PBE0 gives TiZrSr2O6 in I4/m, tetragonal a theoretical lowest direct bandgap of 5.051 eV.
PBE0 predicts that TiHfO4 in P4/mmm, tetragonal has a theoretical lowest direct bandgap of 3.722 eV.
GW (G₀W₀@PBE) gives AlGaInScO6 in R3, rhombohedral a theoretical lowest direct bandgap of 4.809 eV.
HSE06@PBE gives SnGe2Te3 in Cm, monoclinic (biaxially strained by -3% in the (100) plane) a theoretical lowest direct bandgap of 0.497 eV.